When Au6InSb (I4/mmm) is calculated with GGA-PBEsol, the density of states within about 0.2 eV of the Fermi level is 0.299 states/eV per atom, the shear modulus (Hill average) is 24.50 GPa, the Young's modulus (Hill average) is 69.13 GPa, the elastic constant C11 is 172.6 GPa, the elastic constant C12 is 76.91 GPa and the elastic constant C13 is 119.4 GPa. When Ni3Pt4Cu (P4/mmm) (+3% uniaxial strain along [001], other dimensions held) is calculated with r²SCAN (remark: doubtful), the orbital moment of the most magnetic element is 0.045 μB, the energy relative to the unstrained cell is 9.919 meV/atom and the uniaxial stress, positive in tension is 7.668 GPa.